Computed values

| Formula | Space group | System | Theory | Remark | Result |
|---|---|---|---|---|---|
| HF2⁻-induced splitting of Hf(OH)3-OHf(OH)3 (HfO2 model cluster) at its Hf–O bond under aqueous conditions | - | pathway with the entering group first bound to the metal, at 1 M etchant with 4 more explicit waters | LC-ωPBE-D3(BJ)/SMD//B3LYP-D4 | this method missed its lab check; the change with temperature is unreliable; the metal has fewer neighbors than in many solids, so may react far more easily than its film; the metal may hold too few waters; ωB97M-V's barriers on metals are below measured ones; forms with a further bridge, which can be much lower, were left out | log10 of the reaction rate per bond in 1/s from the Eyring equation at 80 °C with 1 M etchant 4.1 |
| hexagonal La2O3 | P-3m1 | Al on La's site next to Zr on La's site, charge 0, spin 1/2, about Cs symmetry, nucleus: La with 7 O at 2.39 to 2.74 Å, 3.54 Å from the atom with the most spin, mean of 2 alike | DFT-HSE06 | hardly checked against measurements for such a metal; this charge is never the stable one; the isotropic part lacks core polarization | ¹³⁹La isotropic hyperfine coupling constant -0.12 MHz; ¹³⁹La dipolar hyperfine term A_dip (A∥ = A_iso + 2A_dip) 3.66 MHz |
| 2H-MoTe2 (space group P63/mmc) with Sb replacing 2.08% of the Te atoms (5.4×10²⁰ cm⁻³) | - | bulk layered compound, periodic impurities in the neutral charge state, lattice vectors from r2SCAN+rVV10 before doping, SOC off | LAK on r2SCAN+rVV10 geometries | the same calculation in HSE06 missed its lab check | optical mass m_opt of the pristine host in the rigid-band approximation (RBA) at equivalent hole doping 1.18 m₀; unscreened plasma frequency ħω_p (rigid-band model of the undoped host, same hole density) 0.794 eV |
| (0001)-oriented β-Si3N4 with 6.0 NH2 and 6.0 NH surface species per nm² | - | band of the bend of NH bonded to two Si (mixed with the wag of NH2 bonded to Si; torsion of NH2 bonded to Si; the lower in wavenumber of 2 such; one mode per cell) at the reacting site after the step Mo(CO)6 → Mo(CO)5* + CO, A_cell = 1.5 nm² | rev-vdW-DF2 | not checked against measurements; the product may have lower forms; less sure, as it couples to atoms that were held | I_IR per cell (E ⊥ surface) 4.4 km/mol |
| reaction I2* → 2 I* on Mo/Si-terminated tetragonal MoSi2(110) | - | - | harmonic transition-state theory on r2SCAN+rVV10//rev-vdW-DF2 | the same calculation in rev-vdW-DF2 missed its lab check on barriers; no saddle, as the path falls straight to the products; a reactant or product has no intact minimum | 300 °C reverse rate constant per site at unit coverages, log10(k/s⁻¹) -5.8 |
| wurtzite AlN | P63mc | Be on Al's site next to Zr on Al's site, charge 0, atom: Be with 4 N at 1.78 to 1.92 Å, part of the defect | r2SCAN ΔSCF | such values missed their lab check, which had only other elements; functionals differ on Be's initial-state shifts | initial-state Be 1s binding-energy shift with respect to the Be_Al defect with charge -1 0.63 eV; final-state screening term in ΔE_B(Be 1s) relative to Be_Al(q = -1) 0.00 eV |
| crystalline Ga(CF3COCHCOCF3)3 | - | hypothetical molecular crystal built by substitution into the Cr analogue's structure, P21/c, 4 f.u. per primitive cell | PBE0-D4//rev-vdW-DF2 | the same calculation in rev-vdW-DF2 missed its lab check on differences between like compounds; melting and decomposition are ignored; this method overstates metal-organics' vapor pressures, on average over tenfold; a very soft mode may overstate the entropy and pressure | log10 VP (Pa, 0 °C) 1.7 |
| reaction HI* + O* → OH* + I* on Si-terminated ZrSi2(021) (axes c < a < b) | - | - | harmonic transition-state theory on rev-vdW-DF2 | this method missed its lab check on barriers | log10 of the forward rate coefficient in s⁻¹ per surface site at 200 °C, for unit coverages of the reactants 9.7; log10 of the forward rate coefficient in s⁻¹ per surface site at 300 °C, for unit coverages of the reactants 10.1; log10 of the forward rate coefficient in s⁻¹ per surface site at 400 °C, for unit coverages of the reactants 10.4; 300 °C reverse rate constant per site at unit coverages, log10(k/s⁻¹) -0.3 |
| 4H-SiC | - | B–Ge complex (B_{Si}–Ge_{Si}), 4H polytype, charge 0, spin 1/2, on the hexagonal site of Si and the hexagonal site of Si, about C1 symmetry, nucleus: C with 4 Si at 1.88 to 1.89 Å, 2.96 Å from the atom with the most spin | r2SCAN on HSE06 geometries | - | spin density integrated over the atom's Voronoi cell 0.044 electrons |
| a single H adatom on Mo(100) | - | - | r2SCAN+rVV10 | not checked against measurements; the slab's magnetism may be an artefact | E_ad, free-atom reference (negative for exothermic adsorption) -3.185 eV |
| (101) face of alpha-cristobalite SiO2 carrying 4.9 hydroxyls per square nanometre as single silanols | - | N atom (in C4H12NO3Si; bonded to 2 C and Si; accepting an H bond from O) of the adsorbed product of the step O-SiMe2(NMe2)* + O3 → O-SiMe(NMe2)(OOOMe)* (earlier: SiMe2(NMe2)2 binds at O-H and loses NMe2 as HNMe2), surface coverage 0.61 nm⁻² | r2SCAN ΔSCF on r2SCAN+rVV10 geometries | not checked against measurements; the product may have lower forms | N 1s XPS chemical shift vs. N bonded to 2 C and one Si in gas-phase BDMADMS 0.85 eV; ΔBE_initial(N 1s) vs. N bonded to 2 C and Si in SiMe2(NMe2)2(g) 1.55 eV; N 1s final-state shift referenced to N bonded to 2 C and Si in the free Me2Si(NMe2)2 molecule -0.70 eV |
| cubic zinc-blende GaN with 4.17% of the cations substituted by Li and 8.33% by Hf | - | no applied stress, one SQS realization with cell contents Ga42Hf4Li2N48 | r2SCAN+rVV10 | - | effective CN of Ga 3.9; mean bond length at Ga sites 1.947 Å; effective CN of Li 4.0; mean bond length at Li sites 2.042 Å; effective CN of Hf 4.0; mean bond length at Hf sites 2.035 Å |
| titanium aluminum carbide (Ti2AlC) | P63/mmc | In replacing Al (In_{Al}) | optB86b-vdW on r2SCAN geometries | not checked against measurements | dissolution energy of In with elemental bulk In and Al as reference states 0.16 eV |
| Mo3Al intermetallic | Pm-3n | Cr3Si-type crystal, [111] tensile test, cell otherwise free to relax | DFT-r2SCAN | - | tensile modulus at low strain 289 GPa |
| dissociation of adsorbed CH3CH2CH3 into adsorbed CH3CH2CH2 and H on the Si/Ti-terminated Ti5Si3(0001) surface | - | - | harmonic transition-state theory on optB88-vdW//rev-vdW-DF2 | the same calculation in rev-vdW-DF2 missed its lab check on barriers; the program warned about an electronic state | log10 k_f(200 °C) in s⁻¹ 9.4; log10 k_f(300 °C) in s⁻¹ 10.0; log10 k_f(400 °C) in s⁻¹ 10.3; 300 °C reverse rate constant per site at unit coverages, log10(k/s⁻¹) -5.8; log10 of the reaction probability per gas-surface collision at 300 °C -2.2 |
| amorphous In-Zn oxide (In:Zn = 1:5) | - | Zn atom (bonded to 3 O; 3.75 Å from the defect) at an O vacancy (charge +2; the missing O was bonded to 4 Zn; nearest metals Zn at 2.1 Å, Zn at 2.4 Å, Zn at 2.5 Å, Zn at 3.1 Å and Zn at 3.2 Å) | LAK on r2SCAN geometries | such values missed their lab check; a learned potential made the glass; includes a lasting rearrangement of the glass | C_Q (e²qQ/h) of ⁶⁷Zn 52.9 MHz |
| Ga-Zn-O in the amorphous phase (Ga:Zn at. ratio 1:1) | - | O atom (bonded to 1 Ga and 2 Zn; 3.62 Å from the defect) at an O vacancy holding one H (charge +1; as H on metal; the missing O was bonded to 3 Ga; nearest metals Ga at 1.9 Å, Ga at 2.4 Å, Ga at 2.8 Å, Zn at 2.9 Å and Zn at 3.4 Å) | DFT-r2SCAN | not checked against measurements; a learned potential made the glass; without the cell's charged background, about 0.2 eV higher per unit of positive charge; with the core hole its sign may differ | O 1s XPS binding energy shift (initial-state approximation) referenced to the mean of all O sites in the defect-free film -0.07 eV; initial-state oxygen 1s core-electron binding energy minus that of the same atom without the defect -0.01 eV |
| nickel silicide (NiSi) | Pnma | Bi replacing Ni (Bi_{Ni}) | DFT-r2SCAN | - | partial charge on bismuth from Bader analysis 0.11 e; local magnetic moment on Bi 0 Bohr magnetons; defect relaxation volume 24.0 Å3; nearest Bi–Si separation 2.62 Å; nearest Bi–Ni separation 2.67 Å |
| cubic BN (F-43m) with Se on 3.12% of the N sites (2.7×10²¹ cm⁻³) | - | periodic array of neutral dopants, at the undoped r2SCAN lattice, no spin-orbit coupling | HSE06 on r2SCAN geometries | this method missed its lab check; the Fermi level is uncertain | E_F − E_V 5.980 eV |
| splitting of SiF3-OH at its Si-O bond by H2PO4⁻ dissolved in water | - | microsolvated by 3 extra waters, 1 mol/L etchant, associative route | ωB97M-V/C-PCM//B3LYP-D4 | this method missed its lab check | Gibbs free energy barrier at 25 °C (largest rise from the reactants or any preceding minimum) 43.3 kJ mol⁻¹; log10 of the reaction rate per bond in 1/s from the Eyring equation at 25 °C with 1 M etchant 5.2 |
| zinc-blende InP | F-43m | C on P's site next to Si on In's site, charge 0, atom: C with 1 Si at 1.87 Å and 3 In at 2.30 Å, part of the defect | HSE06 ΔSCF on r2SCAN geometries | such values missed their lab check; one k-point can split like atoms by about 0.3 eV | C 1s core-level shift with respect to C_P in the -1 charge state 0.64 eV |
| Gd:ZrO2 in the antipolar Pbca phase, 12.5 cation% Gd, with compensating V_O on 3.12% of O sites | - | film constrained in plane to the (001) net of the polar phase, biaxially strained by -2%, own lowest-energy orientation, alloy modeled by one Zr28Gd4O62 SQS | r2SCAN+rVV10 | - | effective CN of Gd 6.8; mean bond length at Gd sites 2.318 Å; effective CN of Zr 6.6; mean bond length at Zr sites 2.139 Å; effective CN of O 3.4; mean bond length at O sites 2.151 Å |
| fluorinated bixbyite In2O3(111), with 10.1 F per nm² | - | recoil ejection of F from the surface, single recoil event of 4.362 eV, outermost F knocked outward at 0° to the surface normal, 1 F-In bond to the substrate, 1.78 nm² supercell at 0 K | r2SCAN molecular dynamics | - | pull-back force on F at 8.41 fs 2.78 eV/Å; pull-back force on F at 18.72 fs 2.01 eV/Å; pull-back force on F at 31.9 fs 1.07 eV/Å; pull-back force on F at 45.11 fs 0.48 eV/Å; pull-back force on F at 62.72 fs 0.19 eV/Å |
| amorphous multicomponent oxide with In, Ga and Zn cations in a mole ratio of 10:1:1 | - | In atom (bonded to 5 O; 3.91 Å from the defect) at an O vacancy (charge +2; the missing O was bonded to 4 In; nearest metals In at 2.1 Å, In at 2.2 Å, In at 2.5 Å, In at 2.7 Å and In at 3.0 Å) | DFT-r2SCAN | such values missed their lab check, which had only other elements; a learned potential made the glass; includes a lasting rearrangement of the glass | ¹¹⁵In quadrupolar coupling constant C_Q -193 MHz; EFG asymmetry parameter η 0.56 |
| Zr at the coincidence boundary between Mo (110) and TiN (001) | - | solute on the most compressed Mo site, one per 0.84 nm², 12:10 cell match, 26.2° rotation, TiN strain -1.9% and -4.1% | DFT-r2SCAN | not checked against measurements; an idealized interface, with no sites tried inside the TiN | energy of the segregated solute minus that of the solute on a substitutional site in bulk Mo 0.29 eV |
| decomposition of adsorbed SiHCl3 to adsorbed SiHCl2 and adsorbed Cl on silicon-terminated Mo3Si(110) with 8.9 preadsorbed silicon atoms per square nanometer | - | lateral cell area: 1.35 nm² | harmonic transition-state theory on optB88-vdW//rev-vdW-DF2 | the same calculation in rev-vdW-DF2 missed its lab check on clean surfaces' barriers | log10 k_f(200 °C) in s⁻¹ 4.2; log10 k_f(300 °C) in s⁻¹ 5.6; log10 k_f(400 °C) in s⁻¹ 6.5; 300 °C reverse rate constant per site at unit coverages, log10(k/s⁻¹) -1.1; log10 of the reaction probability per gas-surface collision at 300 °C -5.5 |
| gas-phase ligand-exchange reaction CrO2Cl2 + AlH(CH3)2 → CrH(O)2Cl + Al(CH3)2Cl | - | - | PW6B95-D3(BJ)//ωB97X-D3(BJ) | not checked against measurements; a species has a lower, rearranged form | 298 K reaction enthalpy -83.0 kJ mol⁻¹ |
| In-Zn-O in the amorphous phase (In:Zn at. ratio 1:1) | - | O atom (bonded to 4 In; 3.17 Å from the defect) at an O vacancy holding one H (charge +1; as H on metal; the missing O was bonded to 3 In and 1 Zn; nearest metals Zn at 1.8 Å, In at 2.2 Å, In at 2.3 Å, In at 2.8 Å and In at 2.9 Å) | DFT-r2SCAN | not checked against measurements; a learned potential made the glass; without the cell's charged background, about 0.2 eV higher per unit of positive charge; with the core hole its sign may differ | O 1s XPS binding energy shift (initial-state approximation) referenced to the mean of all O sites in the defect-free film 0.37 eV; initial-state oxygen 1s core-electron binding energy minus that of the same atom without the defect 0.12 eV |
| pristine Pd(111) | - | ordered monolayer of the phosphonic acid C10H6F17O3P (R-PO(OH)2 → RPO3H* + ½ H2, R = 1H,1H,2H,2H-perfluorodecyl), 3.05 × 10¹⁴ molecules/cm², 1 per cell | rev-vdW-DF2 | this kind of calculation missed its lab check; r2SCAN+rVV10's magnetism here may be an artefact; such changes were mostly too negative | ΔWF upon coating 0.44 eV |
| β-Ga2O3 | C2/m | Sb replacing Ga (Sb_{Ga}), on Ga bonded to 6 O at 2.00 Å on average, magnetization 0 μB per cell at charge +2 and 1 μB per cell at charge +1 | HSE06 + one-dimensional multiphonon theory | one charge is never the lowest (negative U); from an extrapolated curve; near or past the s-wave limit, so it only shows fast capture; such values missed their lab check badly, and real capture can be far faster | electron capture cross-section σ_n at 300 K via direct multiphonon emission, defect charge q = +2 before capture 1.1e-12 cm²; electron capture cross-section σ_n at 150 K via direct multiphonon emission, defect charge q = +2 before capture 1.4e-12 cm²; electron capture cross-section σ_n at 450 K via direct multiphonon emission, defect charge q = +2 before capture 1e-12 cm²; electron capture coefficient C_n at 300 K by direct multiphonon capture, initial charge state +2 2.4e-05 cm³/s; E_a of the electron capture cross section around 300 K, defect initially in charge state +2 0.00 eV |
| bare Si0.5Ge0.5(100), with buckled dimers (p(2×2)) | - | surface Si atom (bonded to Si and 2 Ge, and to Cl of the adsorbate; 0.4 Å below the adsorbate-free surface's top heavy atom; one of 2 alike) beside reacted Cl2 (split into 2 × Cl (on Si)), coverage 0.82 per nm² | r2SCAN+rVV10 | one random arrangement of the alloy; other products may be lower | length of the Si–Si bond 2.36 Å; Si-Ge bond length (min) 2.41 Å; Si-Ge bond length (max) 2.51 Å; length of the Si-Cl bond to the adsorbed species 2.09 Å |
| transition state 2 for oxidative attack of aqueous ClO⁻ on the Ge-Si bond of the SiGe model cluster GeH(OH)2-SiH3 | - | 3 further explicit waters, etchant at 1 mol/L, multistep oxidation; at this point: Ge-O forms, Ge-Si breaks and O-Cl breaks | ωB97M-V/SMD//B3LYP-D4 | - | Wiberg bond order (WBO) of the germanium–silicon bond to the leaving group 0.70; intrinsic atomic orbital (IAO) charge on the Ge center 0.93 e; IAO charge on the leaving Si 0.62 e; WBI of the forming Ge–O bond 0.11 |